Computed values

Within HSE06+BSE, K2Na2SSe in P4mm is found to have a reflectance at 589 nm of 16.20 % and a refractive index at 589 nm of 2.347.

Within r²SCAN+SOC, tetragonal Ir₃Ru in I4/mmm, tetragonal is found to have a mean atomic volume of 14.0 Å³ per atom.

Within r2SCAN, rhombohedral KLaSSe in R3m, rhombohedral is found to have a mean atomic volume of 30.8 Å³ per atom.

tetragonal AuKO in I4/mmm, tetragonal was studied in HISS, where its computed bandgap energy equals 3.20 eV.

orthorhombic AlInMg in Imma, orthorhombic was studied in PBEsol (remark: without LO-TO splitting), where its highest-frequency Γ mode without LO–TO splitting equals 392 cm-1.

Within DSH, Mg3BN3 in P63/m (at 9 GPa) is found to have a computed bandgap energy of 3.98 eV.

Within HISS, tetragonal MoNb₂Si₂ in P4/mbm, tetragonal is found to have a mean atomic volume of 15.0 Å³ per atom.

monoclinic Br₅Ca₂CdI in Cm, monoclinic was studied in HSE06+D3(BJ), where its softest optical mode frequency at q = 0 (negative if unstable) equals 30.77 cm-1.

Within PBEsol, monoclinic AuInPd₄ in C2/m, monoclinic (under an applied pressure of 9 GPa) is found to have an average DOS within approximately ±0.2 eV of the Fermi level of 0.459 states/eV per atom.

rhombohedral Mg₂SeTe in R3m, rhombohedral was studied in PBEsol, where its E_f equals -1.00 eV/atom.

RbInSbH in P3m1 was studied in PBEsol, where its elastic modulus C13 equals 11.79 GPa, its elastic modulus C33 equals 22.23 GPa, its elastic modulus C44 equals 13.69 GPa, its ν_VRH equals 0.241, its isotropic aggregate VP equals 2.984 km s⁻¹ and its isotropic aggregate VS equals 1.743 km s⁻¹.

TiTa3Nb2N6 in R32 was studied in HSE03, where its average DOS within approximately ±0.4 eV of the Fermi level equals 0.238 states/eV per atom.